1T-TiS2 in P-3m1 by DFT (LDA) -> elastic constant C13 15.60 GPa, elastic constant C33 67.04 GPa, elastic constant C44 23.90 GPa, Poisson's ratio (Hill average) 0.199
MgTiGa$_{2}$ in P4/mmm by DFT-HSE06 -> elastic constant C13 55.48 GPa, elastic constant C33 186.1 GPa, elastic constant C44 66.43 GPa, Poisson's ratio (Hill average) 0.204, longitudinal speed of sound in a polycrystal 5.853 km/s, transverse speed of sound in a polycrystal 3.567 km/s
Au$_{2}$WS$_{4}$ in I$\bar{4}$2m by rev-vdW-DF2 -> elastic constant C13 14.10 GPa, elastic constant C33 25.61 GPa, elastic constant C44 13.30 GPa, Poisson's ratio (Hill average) 0.241
Ca$_{6}$SO$_{2}$Br$_{6}$ in P$\bar{3}$1m, lattice parameters set to Ca$_{6}$SO$_{2}$Cl$_{6}$ values by rVV10 -> elastic constant C13 40.57 GPa, elastic constant C33 91.51 GPa, elastic constant C44 25.27 GPa, Poisson's ratio (Hill average) 0.310
IrCo$_{4}$Ag in P3m1 by DFT-r2SCAN -> elastic constant C13 123.2 GPa, elastic constant C33 310.5 GPa, elastic constant C44 47.38 GPa, largest spin moment on one atom 2.007 μB, Poisson's ratio (Hill average) 0.362, longitudinal speed of sound in a polycrystal 4.933 km/s
ZrTiPd$_{2}$Si$_{2}$ in P$\bar{4}$m2 by DFT-r2SCAN -> elastic constant C13 124.3 GPa, elastic constant C33 210.2 GPa, elastic constant C44 79.91 GPa, Poisson's ratio (Hill average) 0.319, longitudinal speed of sound in a polycrystal 6.096 km/s, transverse speed of sound in a polycrystal 3.144 km/s
NiAs-type PtSn in P63/mmc by DFT-r2SCAN -> elastic constant C13 93.36 GPa, elastic constant C33 301.7 GPa, elastic constant C44 63.36 GPa, Poisson's ratio (Hill average) 0.350, longitudinal speed of sound in a polycrystal 4.052 km/s, transverse speed of sound in a polycrystal 1.947 km/s
ZrGaAl$_{2}$ in P4/mmm by DFT-PBEsol -> elastic constant C13 70.84 GPa, elastic constant C33 154.4 GPa, elastic constant C44 64.35 GPa, Poisson's ratio (Hill average) 0.270, longitudinal speed of sound in a polycrystal 5.865 km/s, transverse speed of sound in a polycrystal 3.293 km/s
ScInPbCl$_{6}$ in P312 by DFT-r2SCAN -> elastic constant C13 12.43 GPa, elastic constant C33 14.60 GPa, elastic constant C44 6.41 GPa, Poisson's ratio (Hill average) 0.379, longitudinal speed of sound in a polycrystal 2.638 km/s, transverse speed of sound in a polycrystal 1.164 km/s
HgAt2 in I-42d by DFT (LDA) -> elastic constant C13 12.13 GPa, elastic constant C33 18.54 GPa, elastic constant C44 9.49 GPa, Poisson's ratio (Hill average) 0.307, longitudinal speed of sound in a polycrystal 1.665 km/s, transverse speed of sound in a polycrystal 0.879 km/s
Sr$_{4}$CoAg$_{3}$ in R$\bar{3}$m by DFT-r2SCAN (remark: not the ground state) -> elastic constant C13 20.11 GPa, elastic constant C33 49.62 GPa, elastic constant C44 14.45 GPa, largest spin moment on one atom 1.981 μB, Poisson's ratio (Hill average) 0.292, longitudinal speed of sound in a polycrystal 3.079 km/s
GdNiO$_{2}$ in P4/mmm by DFT-r2SCAN -> elastic constant C13 68.74 GPa, elastic constant C33 269.0 GPa, elastic constant C44 43.95 GPa, largest spin moment on one atom 6.757 μB, Poisson's ratio (Hill average) 0.302, longitudinal speed of sound in a polycrystal 5.639 km/s